Simulation summary

a free-standing (01-12) film of 8 cation layers cut from α (corundum, R-3c) Al2O3, indexed on a 4.8 × 4.8 × 13.0 Å cell, with 1 × (3 O replaced by 2 N) on each face per 24 Å² cell
functional: r2SCAN+rVV10
remark: the same calculation in HSE06 missed its lab check; the k-mesh can miss a band edge
bulk-referenced ionization potential (average of the two surfaces): 7.46 eV

a free-standing (001) film of 2 cation layers cut from polar orthorhombic (Pca21) ZrO2, polar axis c, with 2 H2O taken up on each face per 27 Å² cell
functional: r2SCAN+rVV10
remark: not checked against measurements; it may have no barrier to the lower form; sensitive to the arrangement of H; only metastable; the k-mesh can miss a band edge
IP of the P+ surface: 5.60 eV
IP on the negative side of the polarization: 5.86 eV
EA (positive polar face): 1.16 eV
electron affinity (EA) on the face with negative polarisation charge: 1.42 eV
calculated band-gap energy (counting any surface states): 4.4 eV

a free-standing (10-10) film of 4 cation layers cut from hexagonal (P-3m1) La2O3, indexed on a 3.9 × 3.9 × 6.1 Å cell, 2×1 cell, with 2 H2O taken up on each face per 48 Å² cell
functional: r2SCAN+rVV10
remark: not checked against measurements; sensitive to the arrangement of H; the k-mesh can miss a band edge
IP (surface with the higher vacuum level): 5.58 eV
lower of the two faces' vacuum levels minus the valence band edge energy: 5.35 eV
electron affinity (EA) at the higher-vacuum-level face: 1.44 eV
lower-vacuum-level-side electron affinity: 1.22 eV
calculated band-gap energy (counting any surface states): 4.1 eV

a free-standing (110) film of 6 cation layers cut from tetragonal (P42/nmc) HfO2, indexed on a 3.6 × 3.6 × 5.2 Å cell, with 1 NH3 taken up on each face per 26 Å² cell
functional: r2SCAN+rVV10
remark: the same calculation in HSE06 missed its lab check; it may have no barrier to the lower form; sensitive to the arrangement of H; only metastable; the k-mesh can miss a band edge
bulk-referenced ionization potential (average of the two surfaces): 6.74 eV

isolated SnO2(100) slab of 3 cation planes built from the α-PbO2-like Pbcn phase, indices based on a 4.7 × 5.7 × 5.2 Å unit cell, bare surfaces
functional: HSE06 on r2SCAN+rVV10 geometries
remark: not checked against measurements; the k-mesh can miss a band edge
VBM depth below the mean vacuum level of the two faces: 9.09 eV
E_vac − E_CBM averaged over both faces: 6.21 eV
calculated band-gap energy (counting any surface states): 2.9 eV

6-cation-layer CeO2(100) slab (fluorite, Fm-3m) in vacuum, surface oxygen replaced by chlorine (2 Cl per O), 1 O exchanged per side per 29 Å²
functional: r2SCAN+rVV10
remark: not checked against measurements; the k-mesh can miss a band edge
VBM depth below the mean vacuum level of the two faces: 8.17 eV
E_vac − E_CBM averaged over both faces: 6.80 eV
calculated band-gap energy (counting any surface states): 1.4 eV

unsupported (001) nanosheet comprising 6 cationic layers of m-ZrO2 (P21/c), 2×1 surface cell, unpassivated surfaces, 1 Al_Zr and 1 F_O co-doping per 54 Å² supercell, dopants in the next-to-outermost cation layer
functional: r2SCAN+rVV10
remark: not checked against measurements; the k-mesh can miss a band edge
dopant-side surface ionization potential: 8.07 eV
ionization energy (IE) on the side opposite the dopants: 8.11 eV
surface electron affinity on the side of the slab closer to the dopants: 3.75 eV
EA (far face): 3.79 eV
calculated band-gap energy (counting any surface states): 4.3 eV

unsupported (-111) nanosheet comprising 6 cationic layers of m-ZrO2 (P21/c), bare, Hf_Zr doping, 1 per 44 Å² cell, dopants in the middle of the film
functional: one-shot HSE06 on r2SCAN+rVV10 orbitals and geometries
remark: not checked against measurements; the k-mesh can miss a band edge
IP (surface with the higher vacuum level): 7.60 eV
lower of the two faces' vacuum levels minus the valence band edge energy: 7.57 eV
electron affinity (EA) at the higher-vacuum-level face: 2.49 eV
lower-vacuum-level-side electron affinity: 2.47 eV
calculated band-gap energy (counting any surface states): 5.1 eV